Computed values

compound  system  theory  remark  result
Ca3Zr2O7 (Ruddlesden-Popper)  (001) film at +2% biaxial strain, space group Cmc21  DFT-PBEsol  not checked against measurements  frequency of the lowest optical mode at Γ in the 24-atom cell without LO-TO splitting 85 1/cm; frequency of the highest zone-center optical mode (24 atoms per cell, no LO/TO splitting) 718 1/cm
perovskite (BaZrO3)_8 containing 1 substitutional Ca at Ba positions  stress-free, space group Pm  DFT-PBEsol  not checked against measurements  frequency of the lowest optical mode at Γ in the 40-atom cell without LO-TO splitting 45 1/cm; frequency of the highest zone-center optical mode (40 atoms per cell, no LO/TO splitting) 786 1/cm
coherent, periodic (111) multilayer of perovskite-phase SrTiO3 and SrZrO3  fully relaxed P21/c cell, repeat of 1 + 3 cation layers  DFT-PBEsol  not checked against measurements  frequency of the lowest optical mode at Γ in the 40-atom cell without LO-TO splitting 76 1/cm; frequency of the highest zone-center optical mode (40 atoms per cell, no LO/TO splitting) 793 1/cm
perovskite polymorph of BaCeO3  fully relaxed, space group Pnma  DFT-PBEsol  not checked against measurements  frequency of the lowest optical mode at Γ in the 20-atom cell without LO-TO splitting 60 1/cm; frequency of the highest zone-center optical mode (20 atoms per cell, no LO/TO splitting) 659 1/cm
rutile-phase TiO2 with 1 substitutional Zr on the Ti sublattice per 16-formula-unit supercell  stress-free, space group Fmm2  DFT-PBEsol  not checked against measurements  frequency of the lowest optical mode at Γ in the 48-atom cell without LO-TO splitting 33 1/cm; frequency of the highest zone-center optical mode (48 atoms per cell, no LO/TO splitting) 798 1/cm
perovskite-structured CaTiO3 with 1 vacancy on the Ca sublattice and 1 on the O sublattice per 8 f.u.  most stable configuration found, fully relaxed cell, P1 symmetry  DFT-PBEsol  not checked against measurements; functionals give different space groups  frequency of the lowest optical mode at Γ in the 38-atom cell without LO-TO splitting 54 1/cm; frequency of the highest zone-center optical mode (38 atoms per cell, no LO/TO splitting) 844 1/cm
8-formula-unit anatase TiO2 cell containing 1 substitutional In_Ti and 1 interstitial H_i  space group Cm, lowest-energy configuration sampled, fully relaxed at zero pressure  DFT-PBEsol  not checked against measurements  frequency of the lowest optical mode at Γ in the 25-atom cell without LO-TO splitting 57 1/cm; frequency of the highest zone-center optical mode (25 atoms per cell, no LO/TO splitting) 3280 1/cm
rutile-phase TiO2 containing 1 Gd in place of Ti and 1 F in place of O per 8 formula units  most stable configuration found, fully relaxed cell, P1 symmetry  DFT-PBEsol  not checked against measurements  frequency of the lowest optical mode at Γ in the 24-atom cell without LO-TO splitting 68 1/cm; frequency of the highest zone-center optical mode (24 atoms per cell, no LO/TO splitting) 822 1/cm
perovskite SrTiO3 with 2 substitutional La_Sr and 1 V_Sr in 8 formula units  lowest in energy of the arrangements tried, relaxed to σij = 0, P-4m2 space group  DFT-PBEsol  not checked against measurements  frequency of the lowest optical mode at Γ in the 39-atom cell without LO-TO splitting 32 1/cm; frequency of the highest zone-center optical mode (39 atoms per cell, no LO/TO splitting) 821 1/cm
perovskite SrTiO3 with 4 Ba for Sr in 8 formula units  one quasi-random cell, (001) film at -2% biaxial strain, space group P42mc  DFT-PBEsol  not checked against measurements; for one orientation of the dopants  frequency of the lowest optical mode at Γ in the 40-atom cell without LO-TO splitting 91 1/cm; frequency of the highest zone-center optical mode (40 atoms per cell, no LO/TO splitting) 820 1/cm
rutile-phase TiO2 with 1 substitutional Hf on the Ti sublattice per 8-formula-unit supercell  (001) epitaxial film at a biaxial misfit strain of +2%, P1 phase  DFT-PBEsol  not checked against measurements  frequency of the lowest optical mode at Γ in the 24-atom cell without LO-TO splitting 32 1/cm; frequency of the highest zone-center optical mode (24 atoms per cell, no LO/TO splitting) 779 1/cm
perovskite polymorph of BaTiO3  (001) epi layer, fully strained to SrMoO3, sp. gr. C1m1  DFT-PBEsol  not checked against measurements  frequency of the lowest optical mode at Γ in the 20-atom cell without LO-TO splitting 102 1/cm; frequency of the highest zone-center optical mode (20 atoms per cell, no LO/TO splitting) 772 1/cm
TiO2/GeO2 superlattice (rutile phase, (110) stacking)  2 and 1 cation planes in turn, stress-free, space group Cmmm  DFT-PBEsol  not checked against measurements  frequency of the lowest optical mode at Γ in the 36-atom cell without LO-TO splitting 48 1/cm; frequency of the highest zone-center optical mode (36 atoms per cell, no LO/TO splitting) 808 1/cm
anatase TiO2 with 1 Be for Ti and 2 interstitial H in 16 formula units  lowest arrangement found, stress-free, space group P1  DFT-PBEsol  not checked against measurements  frequency of the lowest optical mode at Γ in the 50-atom cell without LO-TO splitting 72 1/cm; frequency of the highest zone-center optical mode (50 atoms per cell, no LO/TO splitting) 3127 1/cm
rutile TiO2 with 1 Hf for Ti in 8 formula units  (101) film clamped to the lattice of MoO2, space group P1  DFT-PBEsol  not checked against measurements; for one orientation of the dopants  frequency of the lowest optical mode at Γ in the 24-atom cell without LO-TO splitting 54 1/cm; frequency of the highest zone-center optical mode (24 atoms per cell, no LO/TO splitting) 772 1/cm
a (100) superlattice of rutile TiO2 and GeO2  7 and 1 cation planes in turn, stress-free, space group P2/m  DFT-PBEsol  not checked against measurements  frequency of the lowest optical mode at Γ in the 48-atom cell without LO-TO splitting 51 1/cm; frequency of the highest zone-center optical mode (48 atoms per cell, no LO/TO splitting) 798 1/cm
anatase-type TiO2 doped with 1 Ti-site Sc and 1 O-site F per 16 formula units  lowest-energy configuration found, zero stress, space group Pmm2  DFT-PBEsol  not checked against measurements  frequency of the lowest optical mode at Γ in the 48-atom cell without LO-TO splitting 60 1/cm; frequency of the highest zone-center optical mode (48 atoms per cell, no LO/TO splitting) 839 1/cm
perovskite SrTiO3 with 4 Ba for Sr in 8 formula units  one quasi-random cell, (001) film clamped to the lattice of SrMoO3, space group Cc  DFT-PBEsol  not checked against measurements; for one orientation of the dopants  frequency of the lowest optical mode at Γ in the 40-atom cell without LO-TO splitting 86 1/cm; frequency of the highest zone-center optical mode (40 atoms per cell, no LO/TO splitting) 797 1/cm
Sr5Ti4O13 (Ruddlesden-Popper)  (001) film at -0.5% biaxial strain, space group Ccce  DFT-PBEsol  not checked against measurements  frequency of the lowest optical mode at Γ in the 44-atom cell without LO-TO splitting 46 1/cm; frequency of the highest zone-center optical mode (44 atoms per cell, no LO/TO splitting) 825 1/cm
rutile TiO2 supercell (8 formula units) containing 1 oxygen vacancy and 2 Ga substituting for Ti  coherent epitaxial (110) film on MoO2, most stable of the arrangements tested, P1 structure  DFT-PBEsol  not checked against measurements; for one orientation of the dopants  frequency of the lowest optical mode at Γ in the 23-atom cell without LO-TO splitting 48 1/cm; frequency of the highest zone-center optical mode (23 atoms per cell, no LO/TO splitting) 864 1/cm
4-formula-unit perovskite SrTiO3 cell containing 1 Mg and 2 Ta in place of Ti atoms  most stable configuration found, fully relaxed cell, P1 symmetry  DFT-PBEsol  not checked against measurements  frequency of the lowest optical mode at Γ in the 20-atom cell without LO-TO splitting 20 1/cm; frequency of the highest zone-center optical mode (20 atoms per cell, no LO/TO splitting) 833 1/cm
perovskite PrScO3  stress-free, space group Pnma  DFT-PBEsol  not checked against measurements  frequency of the lowest optical mode at Γ in the 20-atom cell without LO-TO splitting 91 1/cm; frequency of the highest zone-center optical mode (20 atoms per cell, no LO/TO splitting) 661 1/cm
rutile TiO2 with 2 Al for Ti and 1 O vacancy in 8 formula units  lowest arrangement found, (110) film strained 50% of the way to the lattice of RuO2, space group Cm  DFT-PBEsol  not checked against measurements  frequency of the lowest optical mode at Γ in the 23-atom cell without LO-TO splitting 71 1/cm; frequency of the highest zone-center optical mode (23 atoms per cell, no LO/TO splitting) 842 1/cm
perovskite CaTiO3 with 4 Ca replaced by La and 4 Ti by Al in a supercell of 8 formula units  single SQS, zero stress, space group P1  DFT-PBEsol  not checked against measurements  frequency of the lowest optical mode at Γ in the 40-atom cell without LO-TO splitting 68 1/cm; frequency of the highest zone-center optical mode (40 atoms per cell, no LO/TO splitting) 795 1/cm